DFT results

r2SCAN+U gives NpBaCs2O5 (space group Immm) a distance to the convex hull of 30 meV per atom and a density of 6.40 g cm⁻³.